Calculated properties

We ran r2SCAN+SOC on the point defect Va_V⁰ (14-fold site) in V₅GaB₂ (space group I4/mcm, No. 140) (32 atoms/cell) and found that its average DOS within approximately ±0.4 eV of the Fermi level is 0.540 states/eV per atom.
When the point defect Va_P⁰ in Ga₄N₃P (space group I-42m, No. 121) (32 atoms/cell) is calculated with HSE06 hybrid DFT, the calculated largest energy gap near the Fermi level is 1.667 eV and the calculated energy separation between the highest filled and lowest empty states is 0.000 eV.